We ran DFT-r2SCAN on a sheet of InSbTe3 (+1.5% biaxial strain in its plane) (remark: doubtful) and found that its EA is 4.54 eV.
When a two-dimensional (2D) nanosheet of GeSb₂S₄ (biaxially strained in plane by -1%) is calculated with vdW-DF-cx (remark: doubtful), the EA is 5.66 eV.